[r²SCAN] Ba₃LaO₄ (C2/m, no. 12): resistivity at 300 K of a square wire 8 nm wide in r2SCAN, with any correction for spin-orbit coupling = 58.9 μΩ cm, Drude lifetime of the electrons at 300 K in r2SCAN, with any correction for spin-orbit coupling = 11.9 fs, phonon-limited resistivity at 77 K by Ziman's formula in r2SCAN, with any correction for spin-orbit coupling = 4.10 μΩ cm, plasma energy in r2SCAN, with any correction for spin-orbit coupling = 3.52 eV, rise of the phonon-limited resistivity with temperature at 300 K in r2SCAN, with any correction for spin-orbit coupling = 0.385 % per K, ratio of the highest to the lowest resistivity by direction = 1.19
[r²SCAN] Sc₂ZnGa₅ (Pbam, no. 55): resistivity at 300 K of a square wire 8 nm wide in r2SCAN, with any correction for spin-orbit coupling = 27.0 μΩ cm, Drude lifetime of the electrons at 300 K = 13.2 fs, phonon-limited resistivity at 77 K by Ziman's formula in r2SCAN, with any correction for spin-orbit coupling = 1.71 μΩ cm, plasma energy in r2SCAN = 5.66 eV, rise of the phonon-limited resistivity with temperature at 300 K in r2SCAN, with any correction for spin-orbit coupling = 0.366 % per K, ratio of the highest to the lowest resistivity by direction in r2SCAN, with any correction for spin-orbit coupling = 1.13
[r²SCAN] Ti₂Ge₃Si (C222₁, no. 20): resistivity at 300 K of a square wire 8 nm wide in r2SCAN, with any correction for spin-orbit coupling = 27.3 μΩ cm, Drude lifetime of the electrons at 300 K in r2SCAN, with any correction for spin-orbit coupling = 14.1 fs, phonon-limited resistivity at 77 K by Ziman's formula in r2SCAN, with any correction for spin-orbit coupling = 1.54 μΩ cm, plasma energy in r2SCAN, with any correction for spin-orbit coupling = 4.99 eV, rise of the phonon-limited resistivity with temperature at 300 K in r2SCAN, with any correction for spin-orbit coupling = 0.387 % per K, ratio of the highest to the lowest resistivity by direction in r2SCAN, with any correction for spin-orbit coupling = 1.19
[r²SCAN] Li₄Pd₃Cu₂ (P-1, no. 2): resistivity at 300 K of a square wire 8 nm wide in r2SCAN, with any correction for spin-orbit coupling = 23.0 μΩ cm, Drude lifetime of the electrons at 300 K = 26.6 fs, phonon-limited resistivity at 77 K by Ziman's formula in r2SCAN, with any correction for spin-orbit coupling = 1.21 μΩ cm, plasma energy in r2SCAN = 4.88 eV, rise of the phonon-limited resistivity with temperature at 300 K in r2SCAN, with any correction for spin-orbit coupling = 0.376 % per K, ratio of the highest to the lowest resistivity by direction in r2SCAN, with any correction for spin-orbit coupling = 1.57
[r²SCAN] KBa₂Nb₃O₉ (P-3m1, no. 164): resistivity at 300 K of a square wire 8 nm wide in r2SCAN, with any correction for spin-orbit coupling = 39.0 μΩ cm, Drude lifetime of the electrons at 300 K = 23.6 fs, phonon-limited resistivity at 77 K by Ziman's formula in r2SCAN, with any correction for spin-orbit coupling = 0.65 μΩ cm, plasma energy in r2SCAN = 3.80 eV, rise of the phonon-limited resistivity with temperature at 300 K in r2SCAN, with any correction for spin-orbit coupling = 0.506 % per K, ratio of the highest to the lowest resistivity by direction in r2SCAN, with any correction for spin-orbit coupling = 1.06
[r²SCAN] B2 NiAl (Pm-3m): resistivity at 300 K of a square wire 8 nm wide in r2SCAN, with any correction for spin-orbit coupling = 15.1 μΩ cm, Drude lifetime of the electrons at 300 K = 16.77 fs, phonon-limited resistivity at 77 K by Ziman's formula in r2SCAN, with any correction for spin-orbit coupling = 0.76 μΩ cm, plasma energy in r2SCAN = 7.30 eV, rise of the phonon-limited resistivity with temperature at 300 K in r2SCAN, with any correction for spin-orbit coupling = 0.373 % per K, ratio of the highest to the lowest resistivity by direction in r2SCAN, with any correction for spin-orbit coupling = 1.00
[r²SCAN] Zr3CdO (Cmcm): resistivity at 300 K of a square wire 8 nm wide in r2SCAN, with any correction for spin-orbit coupling = 33.4 μΩ cm, Drude lifetime of the electrons at 300 K in r2SCAN, with any correction for spin-orbit coupling = 9.2 fs, phonon-limited resistivity at 77 K by Ziman's formula in r2SCAN, with any correction for spin-orbit coupling = 7.90 μΩ cm, plasma energy in r2SCAN, with any correction for spin-orbit coupling = 3.20 eV, rise of the phonon-limited resistivity with temperature at 300 K = 0.370 % per K, ratio of the highest to the lowest resistivity by direction in r2SCAN, with any correction for spin-orbit coupling = 4.60
[r²SCAN] Pd₅Cd₂In (I4/mmm, no. 139): resistivity at 300 K of a square wire 8 nm wide in r2SCAN, with any correction for spin-orbit coupling = 19.1 μΩ cm, Drude lifetime of the electrons at 300 K = 26.6 fs, phonon-limited resistivity at 77 K by Ziman's formula in r2SCAN, with any correction for spin-orbit coupling = 1.22 μΩ cm, plasma energy in r2SCAN = 5.40 eV, rise of the phonon-limited resistivity with temperature at 300 K in r2SCAN, with any correction for spin-orbit coupling = 0.348 % per K, ratio of the highest to the lowest resistivity by direction in r2SCAN, with any correction for spin-orbit coupling = 1.39
[r²SCAN] Y5SiSe4 (I4/m): resistivity at 300 K of a square wire 8 nm wide in r2SCAN, with any correction for spin-orbit coupling = 32.9 μΩ cm, Drude lifetime of the electrons at 300 K = 9.7 fs, phonon-limited resistivity at 77 K by Ziman's formula in r2SCAN, with any correction for spin-orbit coupling = 3.90 μΩ cm, plasma energy in r2SCAN = 4.62 eV, rise of the phonon-limited resistivity with temperature at 300 K in r2SCAN, with any correction for spin-orbit coupling = 0.359 % per K, ratio of the highest to the lowest resistivity by direction in r2SCAN, with any correction for spin-orbit coupling = 1.29
[r²SCAN] TiGeSi (Cmcm): resistivity at 300 K of a square wire 8 nm wide in r2SCAN, with any correction for spin-orbit coupling = 35.1 μΩ cm, Drude lifetime of the electrons at 300 K in r2SCAN, with any correction for spin-orbit coupling = 25.3 fs, phonon-limited resistivity at 77 K by Ziman's formula in r2SCAN, with any correction for spin-orbit coupling = 1.71 μΩ cm, plasma energy in r2SCAN, with any correction for spin-orbit coupling = 3.04 eV, rise of the phonon-limited resistivity with temperature at 300 K = 0.413 % per K, ratio of the highest to the lowest resistivity by direction in r2SCAN, with any correction for spin-orbit coupling = 3.29
[r²SCAN] In3Se2 (R-3m): resistivity at 300 K of a square wire 8 nm wide in r2SCAN, with any correction for spin-orbit coupling = 71.4 μΩ cm, Drude lifetime of the electrons at 300 K = 8.76 fs, phonon-limited resistivity at 77 K by Ziman's formula in r2SCAN, with any correction for spin-orbit coupling = 8.97 μΩ cm, plasma energy in r2SCAN = 3.62 eV, rise of the phonon-limited resistivity with temperature at 300 K in r2SCAN, with any correction for spin-orbit coupling = 0.343 % per K, ratio of the highest to the lowest resistivity by direction in r2SCAN, with any correction for spin-orbit coupling = 1.08
[r²SCAN] Tc3Al2 (P4/nmm): resistivity at 300 K of a square wire 8 nm wide in r2SCAN, with any correction for spin-orbit coupling = 28.0 μΩ cm, Drude lifetime of the electrons at 300 K in r2SCAN, with any correction for spin-orbit coupling = 16.9 fs, phonon-limited resistivity at 77 K by Ziman's formula in r2SCAN, with any correction for spin-orbit coupling = 2.41 μΩ cm, plasma energy in r2SCAN = 3.61 eV, rise of the phonon-limited resistivity with temperature at 300 K in r2SCAN, with any correction for spin-orbit coupling = 0.388 % per K, ratio of the highest to the lowest resistivity by direction in r2SCAN, with any correction for spin-orbit coupling = 8.09
[r²SCAN] Sc₃Rh₄Cu (R-3m, no. 166): resistivity at 300 K of a square wire 8 nm wide in r2SCAN, with any correction for spin-orbit coupling = 30.8 μΩ cm, Drude lifetime of the electrons at 300 K in r2SCAN, with any correction for spin-orbit coupling = 25.7 fs, phonon-limited resistivity at 77 K by Ziman's formula in r2SCAN, with any correction for spin-orbit coupling = 1.88 μΩ cm, plasma energy in r2SCAN, with any correction for spin-orbit coupling = 4.03 eV, rise of the phonon-limited resistivity with temperature at 300 K = 0.361 % per K, ratio of the highest to the lowest resistivity by direction in r2SCAN, with any correction for spin-orbit coupling = 1.12
[r²SCAN] Sc₄AsS₃ (R-3m, no. 166), spin-orbit: if heavy: resistivity at 300 K of a square wire 8 nm wide in r2SCAN, with any correction for spin-orbit coupling = 46.2 μΩ cm
[r²SCAN] Pd₅Ag₄ (I4/mmm, no. 139): resistivity at 300 K of a square wire 8 nm wide in r2SCAN, with any correction for spin-orbit coupling = 15.1 μΩ cm, Drude lifetime of the electrons at 300 K in r2SCAN, with any correction for spin-orbit coupling = 37.5 fs, phonon-limited resistivity at 77 K by Ziman's formula in r2SCAN, with any correction for spin-orbit coupling = 0.69 μΩ cm, plasma energy in r2SCAN, with any correction for spin-orbit coupling = 5.81 eV, rise of the phonon-limited resistivity with temperature at 300 K in r2SCAN, with any correction for spin-orbit coupling = 0.352 % per K, ratio of the highest to the lowest resistivity by direction in r2SCAN, with any correction for spin-orbit coupling = 1.33
[r²SCAN] Ti₃NbC₄ (Cmmm, no. 65): resistivity at 300 K of a square wire 8 nm wide in r2SCAN, with any correction for spin-orbit coupling = 22.3 μΩ cm, Drude lifetime of the electrons at 300 K = 11.71 fs, phonon-limited resistivity at 77 K by Ziman's formula in r2SCAN, with any correction for spin-orbit coupling = 0.88 μΩ cm, plasma energy in r2SCAN = 5.18 eV, rise of the phonon-limited resistivity with temperature at 300 K in r2SCAN, with any correction for spin-orbit coupling = 0.503 % per K, ratio of the highest to the lowest resistivity by direction in r2SCAN, with any correction for spin-orbit coupling = 1.04